DFT results

Q: What does SevenNet-0 (machine-learned potential) give for trigonal LaYCN$_2$O$_2$ [No. 156] (remark: without LO-TO splitting)?
A: The highest zone-center phonon is 2124 cm-1.

Q: What does HSE06+D3 give for hexagonal Ga$_2$AlB$_3$N$_6$ [No. 189]?
A: The calculated band gap is 3.33 eV.

Q: What does DD-r²SCANH give for monoclinic RbAlP [No. 12] (uniaxial [010] strain of +1.6%, laterally clamped)?
A: The calculated band gap is 1.35 eV.

Task: estimate the r2SCAN result for triclinic CsRb$_3$Cd$_4$O$_2$Te$_4$ [No. 1].
Answer: hole mass (harmonic mean over directions) 0.548 m_e

Q: What does SCAN give for MgHf2B6 [P6/mmm] (remark: doubtful: it includes the strain energy of another functional's geometry)?
A: The formation energy is -0.72 eV/atom.

Task: estimate the PBEsol result for cubic Sr$_2$NiTaO$_6$ [No. 225] (magnetic moments reversed on every other (001) plane).
Answer: volume 11.9 Å³/atom

Task: estimate the r2SCAN result for orthorhombic Au$_6$ZnGa [No. 47] (remark: doubtful: it includes the strain energy of another functional's geometry).
Answer: energy relative to the Fmmm order -0.864 meV/atom

Q: What does PET-OMat-S (machine-learned potential) give for tetragonal WZn$_7$ [No. 139]?
A: The formation energy is 0.10 eV/atom.